DFT results

Crystal  Space group  System  Theory  Remark  Result
KNaOsCl₆  P312  Zn_Na, 1 in 6  r²SCAN  -  total magnetic moment per cell 11 μ_B; largest on-site spin moment 1.335 μ_B
Cs₂Al₂As₂O₉  P1̄  Si_As, 1 in 4  GGA-PBEsol  -  total magnetic moment per cell 1 μ_B; largest on-site spin moment 0.524 μ_B
MgVO₃  Cmcm  Fe_V, 1 in 8  GGA-PBEsol  -  total magnetic moment per cell 11 μ_B; largest on-site spin moment 3.538 μ_B
Mg3MnO4  Cmmm  Al substituting for Mn, 1 in 8  PBEsol+SOC  doubtful: the moment doesn't fit the electron count, so bands are partly filled on this k-mesh  total magnetic moment per cell 5.17 μ_B; largest on-site spin moment 4.313 μ_B; maximum absolute site-resolved orbital moment m_orb 0.027 μ_B